Computed values

With PBEsol+DMFT, we obtain for rhombohedral Mn6Te5S (R3, No. 146) (uniaxial [11-20] strain of +1.6%, laterally clamped) a largest lasting moment of a d shell in the paramagnet of 4.786 μB and a largest instantaneous moment of a d shell of 4.808 μB.
With PBEsol+DMFT, we obtain for A15 V3Au (-0.75% (111) biaxial strain) a largest lasting moment of a d shell in the paramagnet of 0.522 μB, a largest instantaneous moment of a d shell of 1.990 μB and a mass enhancement of the quasiparticles of 1.516.